DFT results

We ran DFT-r2SCAN on monoclinic ScTi14Re5OsB18 in Pm, #6 and found that its volume is 10.6 Å3/atom.
When hexagonal TaWGaC in P63mc, #186 is calculated with DFT-r2SCAN, the volume is 13.7 Å3/atom.